Computed values

r²SCAN+rVV10 run on amorphous SiO2 with 4.1 OH per nm², reaction MoCl5 → MoCl4* + Cl*, 1.45 nm² cell (remark: one patch of a glass that a learned potential made; the slab has a lower form) finished: QTAIM charge of the reacting Si atom at the transition state = 3.25 e, QTAIM charge of the reacting O atom at the transition state = -1.50 e, QTAIM charge of the reacting Mo atom at the transition state = 2.14 e, QTAIM charge of the reacting Cl atom at the transition state = -0.57 e
PBEsol + dilute-defect thermodynamics run on Al3Hf (I4/mmm), Hf-on-Al antisite defect, the 2b Al site, D022 structure (remark: not checked against measurements) finished: effective E_f of the defect in stoichiometric material at low T = 1.08 eV
DFT (r2SCAN) run on indium gallium zinc oxide (P2/m), Zn-on-Ga antisite defect next to a vacancy on the O sublattice, with its cations ordered, on the O site with 2 Ga + 2 Zn neighbours at a mean 1.99 Å, net spin 1 μB at charge 0 and 0 μB at charge -1 (remark: one charge is never the lowest (negative U); one charge would lose its carrier to a band; from an extrapolated curve; such values missed their lab check) finished: relaxation energy in charge state -1, from the equilibrium geometry of charge state 0 = 0.81 eV, Huang–Rhys S of the final charge state -1 after a vertical transition at the geometry of charge state 0 = 33
r²SCAN+rVV10 run on Ti-doped orthorhombic Pbcn Hf0.5Zr0.5O2 with 37.5% of cation sites doped, stress-free, one quasi-random Ti12Hf10Zr10O64 cell (remark: not checked against measurements) finished: smallest of the three pseudocubic lattice parameters = 4.810 Å, intermediate pseudo-cubic cell parameter = 5.076 Å, length of the longest pseudocubic cell edge = 5.617 Å
LAK on r²SCAN geometries run on amorphous Ga-Zn oxide (Ga:Zn = 1:1), Ga atom (bonded to 4 O; 2.66 Å from the defect) at an O vacancy (charge 0; the missing O was bonded to 3 Ga; nearest metals Ga at 1.5 Å, Ga at 1.7 Å, Ga at 2.7 Å, Zn at 3.1 Å and Zn at 3.2 Å) (remark: such values missed their lab check; a learned potential made the glass) finished: ⁷¹Ga QCC (C_Q) = 20.2 MHz
r²SCAN-D4//ωB97X-D3(BJ) run on gaseous SiHEt, name: ethylhydridosilicon (remark: this method's mean absolute error is over its lab check's limit) finished: adiabatic electron affinity = 1.00 eV
DFT (PBEsol) run on YMg4Cu (Cmmm), r2SCAN structure, axes c < a < b finished: Fermi velocity averaged over the Fermi surface = 4.84 ×10⁵ m/s
harmonic transition-state theory on rev-vdW-DF2 run on bond-breaking step that turns adsorbed Ti(NH3)F4 into adsorbed Ti(NH3)F3 plus fluorine adatom on N/Ti-terminated TiN(100) (remark: this method missed its lab check on barriers) finished: 200 °C forward rate constant, log10(k/s⁻¹) = -3.7, 300 °C forward rate constant, log10(k/s⁻¹) = -1.1, 400 °C forward rate constant, log10(k/s⁻¹) = 0.8